With transition-state theory on rev-vdW-DF2//r²SCAN+rVV10, we obtain for the reaction B-O-H* + SiCl4 → B-O-SiCl3* + HCl (next cycle's ligand exchange; following O-H* + BCl3 → O-BCl2* + HCl and then O-BCl2* + H2O → O-BCl(OH)* + HCl and then O-BCl(OH)* + H2O → O-B(OH)2* + HCl; the grafted B is bonded to one O of the surface) on α-cristobalite SiO2(101) with a single-silanol surface concentration of 4.9 × 10¹⁴ cm⁻² (simulation cell of area 1.63 nm²) (remark: r2SCAN+rVV10 missed its lab check on barriers) a log10 of the rate of crossing the barrier in s⁻¹ (from the gas at 1 Torr, per free site, 100 °C) of -7.8, a log10 of the rate of crossing the barrier in s⁻¹ (from the gas at 1 Torr, per free site, 200 °C) of -6.0, a log10 of the rate of crossing the barrier in s⁻¹ (from the gas at 1 Torr, per free site, 300 °C) of -4.8, a log10 of the rate of crossing the barrier in s⁻¹ (from the gas at 1 Torr, per free site, 400 °C) of -3.9, a log10 of the rate constant of crossing the barrier in s⁻¹ (from the adsorbed state, 100 °C) of -1.8 and a log10 of the rate constant of crossing the barrier in s⁻¹ (from the adsorbed state, 200 °C) of 1.0.